Simulation summary

compound & space group & case & functional & remark & result \\
\hline
β-Ga2O3 & C2/m & Fe on Ga's site next to Ge on Ga's site, charge 0, spin 2, on the Ga site with 4 O at a mean 1.84 Å and the Ga site with 6 O at a mean 2.00 Å, about C1 symmetry, nucleus: O with 3 Ga at 1.84 to 2.02 Å and 1 Fe at 2.19 Å, 2.19 Å from the atom with the most spin & PBEsol on HSE06 geometries & - & Fermi contact hyperfine coupling a_iso of ¹⁷O -9.73 MHz; ¹⁷O dipolar hyperfine coupling T (A∥ = a_iso + 2T) -2.40 MHz; Voronoi atomic spin population ρ 0.053 electrons \\
ferroelectric orthorhombic HfO2 & - & Ta-H pair (Ta_{Hf}–H_{i}), charge -3, spin 1/2, about C1 symmetry, nucleus: O with 3 Hf at 2.10 to 2.24 Å and 1 Ta at 2.33 Å, 2.33 Å from the atom with the most spin & r2SCAN on HSE06 geometries & the electron may be partly the host's own; in a test radical the isotropic part was over 25% off the all-electron value & Fermi contact hyperfine coupling a_iso of ¹⁷O -13.2 MHz; ¹⁷O dipolar hyperfine coupling T (A∥ = a_iso + 2T) -3.41 MHz \\
monoclinic O2Zr & P21/c & Cr atom occupying a Zr lattice site, charge 0, spin 1, about C1 symmetry, nucleus: O with 1 Cr at 1.88 Å and 2 Zr at 2.08 Å, 1.88 Å from the atom with the most spin & HSE06 & - & Fermi contact hyperfine coupling a_iso of ¹⁷O 1.26 MHz; ¹⁷O dipolar hyperfine coupling T (A∥ = a_iso + 2T) 4.08 MHz; oxygen-17 quadrupole coupling constant (QCC) -3.50 MHz; η 0.48; Voronoi atomic spin population ρ 0.017 electrons; integrated p spin density inside the atomic PAW sphere 0.001 electrons \\
corundum (Al2O3) & - & Ga-Cu pair (Ga_{Al}–Cu_{i}), charge +3, spin 1, about C1 symmetry, nucleus: O with 4 Al at 1.91 to 2.13 Å and 1 Cu at 1.92 Å, 1.92 Å from the atom with the most spin & HSE06 & - & Fermi contact hyperfine coupling a_iso of ¹⁷O -18.6 MHz; ¹⁷O dipolar hyperfine coupling T (A∥ = a_iso + 2T) -14.7 MHz; oxygen-17 quadrupole coupling constant (QCC) -3.35 MHz; η 0.85; Voronoi atomic spin population ρ 0.155 electrons; local s-channel spin population (PAW-sphere projection) 0.006 electrons \\